Computed values

When the (111) facet of thorium ruthenium carbide (ThRu3C) (#221) is calculated with r²SCAN, the specific surface energy is 2.11 J/m^2.